{"compound": "Sr3Po2Se", "space_group": "P-3m1, no. 164", "method": "r²SCAN+rVV10", "theoretical direct band gap [eV]": 2.36, "theoretical band gap in the presence of spin-orbit coupling [eV]": 1.12}
{"compound": "Li2VO2F", "space_group": "C2/m", "method": "HSE06 hybrid DFT", "theoretical direct band gap [eV]": 3.03}